Computed values

At the r²SCAN on HSE06 geometries level, B on Si's site next to a vacancy of O in HfSiO4 in I41/amd (charge +2, spin 1/2, about Cs symmetry, nucleus: O with 1 B at 1.34 Å and 2 Hf at 2.19 to 2.31 Å, 2.39 Å from the atom with the most spin, mean of 2 alike) shows a nuclear quadrupole coupling constant of ¹⁷O of -2.72 MHz and a N↑ − N↓ in the atom's Voronoi cell of 0.085 electrons.

At the PW6B95-D3(BJ)//ωB97X-D3(BJ) level, the encounter complex in the gas-phase protolytic reaction of Mo(NH2)2F4 with NH3 yielding Mo(NH2)3F3 and HF (spin-zero state) (remark: not checked against measurements) shows an enthalpy relative to the separated reactants at 298 K of -62.6 kJ mol⁻¹.

At the PBEsol on HSE06 geometries level, a Lu_Hf center in o-HfO2 in Pca2_1 (charge +1, spin 1, about C1 symmetry, nucleus: O with 2 Hf at 2.12 to 2.16 Å, 1 Lu at 2.35 Å and 1 O at 2.36 Å, with the most spin) (remark: a lower, rearranged state exists; the electron may be partly the host's own) shows an isotropic part of the ¹⁷O hyperfine tensor of -12.8 MHz, an axial component of the ¹⁷O hyperfine tensor, (A∥ − A_iso)/2 of -34.1 MHz, a nuclear quadrupole coupling constant of ¹⁷O of -6.65 MHz and a N↑ − N↓ in the atom's Voronoi cell of 0.451 electrons.

According to transition-state theory on ωB97M-V//r²SCAN+rVV10, the etch step CF4(g) → CF3 (on 1 O and 1 Sr) + F (on 4 Sr and 1 Ti), with the surface's Ti-O, Sr-O and Sr-O parted (CF4 breaking its C-F bond) on SrTiO3(001) (tetragonal phase, SrO termination, no adsorbates) (cell area 1.21 nm²) (remark: not checked against measurements) has a log10 of the reaction rate per free site (s⁻¹) from the gas at 1 Torr and 25 °C of -21.6, a log10 of the reaction rate per free site (s⁻¹) from the gas at 1 Torr and 250 °C of -11.3, a log10 of the reaction rate per free site (s⁻¹) from the gas at 1 Torr and 600 °C of -5.6, a log10 of the rate constant (s⁻¹) from the adsorbed state at 25 °C of -15.5, a log10 of the rate constant (s⁻¹) from the adsorbed state at 250 °C of -3.7 and a log10 of the rate constant (s⁻¹) from the adsorbed state at 600 °C of 2.7.

At the DFT-r2SCAN level, vacancy-mediated Cd diffusion in NbC in Fm-3m (C-site substitutional–vacancy pair, vacancy also on the C site) (remark: not checked against measurements) shows an E_b(solute–vacancy), with E_b > 0 for attraction of -0.01 eV.

At the rev-vdW-DF2 level, I loss from adsorbed CH3CH2I to give C2H5* and I* on Ir(111) after preadsorption of 1.9 C5H5 per nm² (A = 1.61 nm²) (remark: this method missed its lab check on clean surfaces' barriers; the layer has a lower arrangement that the search missed; the clean surface's cell may differ in width; further bonds break past the saddle) shows a transition-state energy relative to that on the clean surface, both referenced to the gas phase of 0.32 eV.

At the RPBE//rev-vdW-DF2 level, the reaction Ta(NH2)I4* → TaI4* + NH2* on N-terminated ε-TaN(10-11) (remark: this method puts whole depositions too far uphill) shows a Δ_rE for separately adsorbed species of -0.57 eV.

According to DFT-r2SCAN, B on Al's site next to Sc on Al's site in wurtzite AlN in P63mc (charge 0) (remark: such values missed their lab check) has an initial-state N 1s core-level binding energy shift relative to the pristine crystal for an atom 1.0 Å from the defect center of 0.05 eV, an initial-state N 1s BE shift vs. pristine bulk (one atom at 2.3 Å from the defect center, lower-valued of 2 distinct environments there) of 0.29 eV, an initial-state N 1s core-level binding energy shift relative to the pristine crystal for an atom 2.3 Å from the defect center (higher value of 2 inequivalent site types at that distance) of 0.38 eV, an initial-state N 1s BE shift vs. pristine bulk (one atom at 2.6 Å from the defect center, lower-valued of 2 distinct environments there) of -0.28 eV, an initial-state N 1s core-level binding energy shift relative to the pristine crystal for an atom 2.6 Å from the defect center (higher value of 2 inequivalent site types at that distance) of -0.13 eV and an initial-state N 1s core-level binding energy shift relative to the pristine crystal for an atom 3.1 Å from the defect center of 0.30 eV.

At the HSE06 on r²SCAN geometries level, a Ga atom (bonded to 4 O; to 5 O without the defect; 2.65 Å from the defect) at interstitial H (charge -1; as H on metal; nearest metals In at 1.8 Å, In at 2.0 Å, Ga at 2.7 Å, In at 3.5 Å and In at 3.6 Å) in amorphous In-Ga oxide (In:Ga = 2:1) (remark: such values missed their lab check; a learned potential made the glass; usually not the lowest form at this charge; includes a lasting rearrangement of the glass; the sign means little, as η is near 1) shows a ⁷¹Ga quadrupole coupling constant (C_Q) of -13.6 MHz.

At the HSE06 on r²SCAN geometries level, Si-site B at the 30° C-core Shockley partial in SiC in F-43m (Burgers vector 1/6⟨112⟩, line along ⟨110⟩, glide plane (111), core structure: glide set, with its core atoms paired along the line, one defect per 12.3 Å of line) (remark: the same calculation in r2SCAN missed its lab check in Si) shows a binding energy to the dislocation (positive = attractive) at a Fermi level 0.53 eV above the VBM of 0.89 eV and a binding energy to the dislocation (positive = attractive) at a Fermi level 2.23 eV above the VBM of 0.34 eV.

According to rev-vdW-DF2, the band of the Si-C stretch of CH3 bonded to Si (one mode per cell) at the reacting site after the step SiH3CH3(g) → SiH3* + CH3* (at the two atoms of one dimer (bare Si and bare Ge)) on otherwise hydrogen-saturated 2×1 silicon (001) surface (simulation cell of 2.4 nm²) (remark: not checked against measurements; the product may have lower forms) has an infrared intensity per cell for polarization perpendicular to the surface of 2.6 km/mol.

According to DFT-HSE06, a nearest-neighbor Ga_Si–Sn_Si pair in alpha-quartz SiO2 (charge 0, spin 1/2, about C1 symmetry, nucleus: O with 1 Si at 1.60 Å and 1 Ga at 1.78 Å, 2.68 Å from the atom with the most spin) has a ¹⁷O HFC principal value A_ii (lowest in magnitude) of 0.23 MHz, an intermediate-magnitude principal value of the ¹⁷O hyperfine tensor of 0.46 MHz, a principal component of A(¹⁷O) with the largest absolute value of -34.0 MHz and a core contribution to the ¹⁷O Fermi contact term of 9.26 MHz.

At the DFT-r2SCAN level, Mo(2 1 0) surface in Im-3m (15.5 Å thick slab, relaxed (1×1) surface, cleaved between atomic layers 0.70 Å apart, Mo atom 0.55 Å below the topmost atom) (remark: r2SCAN probably overstates the clean faces' magnetism) shows an atomic displacement along the outward surface normal from the bulk-truncated position of -0.05 Å, a lateral displacement relative to the bulk-terminated position of 0.05 Å, a QTAIM atomic charge of -0.02 e and a closest Mo–Mo separation of 2.562 Å.

According to ωB97M-V//ωB97X-D3(BJ), the gas-phase dissociation LaPhCl2⁻ (rearranged) → LaPhCl + Cl⁻ (remark: not checked against measurements) has a fragmentation energy at 0 K of 2.90 eV.

According to PBEsol with a finer k-mesh on r²SCAN+rVV10 geometries, an MFM capacitor of o-phase (Pca21) Hf0.5Zr0.5O2 (001) with its ZrN(001) top and bottom electrodes shorted (cation-ordered monodomain film of 8 cation layers, rocksalt ZrN electrodes strained to the film lattice, sharp interfaces, P relative to cubic fluorite) (remark: the same calculation in r2SCAN+rVV10 missed its lab check; includes any change in the interface's bonding) has a ΔΦ_B for electrons (P away from electrode − P toward electrode) of 0.02 eV.

According to ωB97M-V//ωB97X-D3(BJ), the reactant complex of the gas-phase ligand exchange IrF6 + Al(N(CH3)2)3 → Ir(N(CH3)2)F5 + Al(N(CH3)2)2F (spin multiplicity 4) (remark: not checked against measurements; spin-contaminated; strong spin-orbit coupling is left out) has an enthalpy relative to the separated reactants at 298 K of -409.5 kJ mol⁻¹.

At the LAK on r²SCAN geometries level, In-site-doped In2O3 (Ia-3) with [Hf]/([Hf] + [In]) = 1.56% (4.8×10²⁰ cm⁻³) (neutral dopants periodically arranged on sites of symmetry 2 with 6-fold oxygen coordination, undoped lattice constants from r2SCAN, SOC omitted) (remark: not checked against measurements; another form is close in energy, and other methods may prefer it) shows a rigid-band E_F − E_CBM of the pure host at equal electron concentration of 0.813 eV and a Fermi-level DOS of the undoped crystal in the rigid-band approximation (RBA) at the same electron density n of 1.1e+21 per eV per cm³.

At the harmonic transition-state theory on rev-vdW-DF2 level, the reaction Al(CH3)3* → Al(CH3)2* + CH3* on Rh(211) precovered with 1.7 hfac per nm² (1.78 nm² cell, hfac: hexafluoroacetylacetonate) (remark: this method missed its lab check on clean surfaces' barriers; the layer has a lower arrangement that the search missed; the layer rearranges into a higher form than its reference, and a lower one may exist; the search may have missed a lower arrangement of the layer; may be too fast, as any rise to the separated fragments isn't counted) shows a base-10 logarithm of the reaction probability per incident gas molecule at 300 °C, if not blocked by the layer of 0.0.

According to r²SCAN on HSE06 geometries, a nearest-neighbor N_O–Sr_Hf pair in ZrHfO4 in Pc (polar orthorhombic phase, Hf and Zr in alternate (001) planes, charge 0, spin 1/2, on the O site with 2 Hf and 1 Zr at a mean 2.11 Å, about C1 symmetry, nucleus: O with 1 N at 1.38 Å, 2 Zr at 2.26 to 2.35 Å and 2 Hf at 2.37 to 2.64 Å, 1.38 Å from the atom with the most spin) (remark: in a test radical the isotropic part was over 25% off the all-electron value) has an isotropic part of the ¹⁷O hyperfine tensor of -26.0 MHz and an axial component of the ¹⁷O hyperfine tensor, (A∥ − A_iso)/2 of -26.5 MHz.

At the DFT-r2SCAN level, a Ca_Ir center in IrO2 in P4_2/mnm shows a q_Bader(Ca) of 1.58 e, a local magnetic moment on Ca of 0 μB, a relaxation volume of 8.7 Å^3 and a minimum Ca-O distance of 2.12 Å.

At the RPBE level, migration of the Co_Ni–V_Ni pair in fcc Ni (path: the lowest for long-range travel) (remark: a rival form or path lies close; this method missed its lab check) shows an E_m(ΔV/V_0 = -1.5%, hydrostatic strain) of 1.110 eV, an E_m(ΔV/V_0 = +1.5%, hydrostatic strain) of 1.043 eV, a minimum hopping barrier among orientations at ε_biaxial = -2% in the (111) plane of 1.124 eV, a minimum hopping barrier among orientations at ε_biaxial = +2% in the (111) plane of 1.001 eV, a diffusion barrier for the most favourable orientation under uniaxial [100] loading, strain -1% of 1.045 eV and a diffusion barrier for the most favourable orientation under uniaxial [100] loading, strain +1% of 1.000 eV.

According to optB88-vdW//rev-vdW-DF2, MoI4 adsorbed on Si-terminated tetragonal MoSi2(112) precovered with 6.5 CH3 per nm² (A = 1.24 nm²) (remark: the same calculation in rev-vdW-DF2 missed its lab check on clean surfaces; the surface itself rearranges; the layer has a lower arrangement that the search missed; may include a further rebuilding of the surface) has a surface binding energy of the adsorbate, E_b (negative if bound) of -0.68 eV.

At the PBEsol on rescaled r²SCAN geometries level, a freestanding 1.16 nm thick membrane with (110) surface orientation, made of ScAl2 in Fd-3m (conduction along [1-10] at 300 K, 9 layers of atoms, each face ending in aluminum) (remark: not checked against measurements) shows a G_ball/W (ΔE_F = -0.2 eV) of 9.04 G₀/nm, a G_ball/W (ΔE_F = -0.1 eV) of 8.70 G₀/nm, a G_ball/W (ΔE_F = +0.1 eV) of 6.13 G₀/nm and a G_ball/W (ΔE_F = +0.2 eV) of 6.89 G₀/nm.

According to TASK, interstitial hydrogen near the HfSiO4/Si(001) heterointerface (d = 0.2 Å into a-HfSiO4 from the lower Si(001) interface (#2), bound to 1 O (q = +1) and to 1 Si (q = -1)) (remark: one site in one model; its depth differs with its charge; the same calculation in HSE06 missed its lab check) has an effective U for charge state 0 of 0.24 eV.